Calculated properties

solid Zr2(C7H17N2O)2(OiPr)6 (C7H17N2O has SMILES CN(C)CC([O-])CN(C)C), C2/c molecular crystal, primitive cell of 4 formula units, disorder represented by an ordered model
functional: rev-vdW-DF2
mean Zr-O bond length: 2.114 Å
mean Zr-N bond length: 2.530 Å
mean bridged Zr-Zr distance: 3.298 Å
shortest intermolecular N-H contact: 2.46 Å
shortest intermolecular C-H contact: 2.70 Å
shortest intermolecular H-H contact: 2.21 Å